the gas-phase dissociative ionization e⁻ + GaF3(PMe3) → GaF3⁺ + PMe3 + 2 e⁻ was studied in r2SCAN-D4//ωB97X-D3(BJ) (remark: not checked against measurements), where its thermochemical threshold energy at 0 K equals 15.25 eV.
the gas-phase dissociative ionization e⁻ + AlH(NEt2) → Al(NEt2) + H⁺ + 2 e⁻ was studied in r2SCAN-D4//ωB97X-D3(BJ) (remark: not checked against measurements), where its thermochemical threshold energy at 0 K equals 15.60 eV.
Within r2SCAN+rVV10, polar orthorhombic (Pca21) Hf$_{0.5}$Zr$_{0.5}$O$_{2}$ with Zn on 3.12% of the cation sites and compensating vacancies on 1.56% of the O sites (film orientation (001), -2% biaxial strain, Zr$_{16}$Hf$_{15}$ZnO$_{63}$ simulation cell, one quasi-random structure) is found to have a volume per cation site of 32.62 Å³, a mean polar displacement of the anions from their fluorite sites of 0.289 Å and a mean in-plane stress (positive if tensile) of -9.6 GPa.
Within ωB97X-D3(BJ), gaseous IrH(NH2)Cp(CO) is found to have a dipole moment of 2.68 D.